Calculated properties

PBEsol with a finer k-mesh on r²SCAN+rVV10 geometries predicts that a polar orthorhombic Hf0.5Zr0.5O2(111) thin film (space group Pca2_1) with platinum (111) top and bottom electrodes shorted together (6 cation planes thick, ordered alloy, fcc Pt strained to fit the film, abrupt single-domain model, polarization counted from cubic fluorite, polarized from bottom to top, with one O vacancy just above cation plane 5 from the bottom (by its place in the cubic fluorite), on a site that is fourfold in the bulk, one per 45 Å², neutral cell) (remark: not checked against measurements; an electrode reconstructed) has a vacancy formation energy (relative to O2 at 0 K, uncorrected) of 5.11 eV.
LDA on r²SCAN+rVV10 geometries gives the short-circuited Ru(0001)/Pca2_1-HfO2(111)/Ru(0001) heterostructure (6 cation planes thick, hcp Ru strained to fit the film, abrupt single-domain model, polarization counted from cubic fluorite, polarized from bottom to top, with one O vacancy just under cation plane 6 from the bottom (by its place in the cubic fluorite), on a site that is fourfold in the bulk, one per 45 Å², neutral cell) (remark: not checked against measurements; the vacancy moved to another sort of site, and these values are for that one) a vacancy formation energy (relative to O2 at 0 K, uncorrected) of 4.43 eV.